Simulation summary

When delta-hafnium mononitride is calculated with DFT-PBE (remark: without LO-TO splitting), the highest zone-center phonon is 490 cm⁻¹.